DFT results

Task: estimate the r²SCAN result for TiN [Fm-3m, #225] (under equibiaxial tensile strain in the (110) plane, relaxed along the normal) (remark: run without spin, though a magnetic state lies lower at the highest stress; past the first instability in r2SCAN).
Answer: interatomic distance of the most elongated Ti-N neighbor pair at 10% applied biaxial strain 2.327 angstrom, interatomic distance of the most elongated Ti-N neighbor pair at 12% applied biaxial strain 2.370 angstrom, interatomic distance of the most elongated Ti-N neighbor pair at 14% applied biaxial strain 2.412 angstrom, interatomic distance of the most elongated Ti-N neighbor pair at 16% applied biaxial strain 2.454 angstrom, interatomic distance of the most elongated Ti-N neighbor pair at 18% applied biaxial strain 2.497 angstrom and interatomic distance of the most elongated Ti-N neighbor pair at 20% applied biaxial strain 2.539 angstrom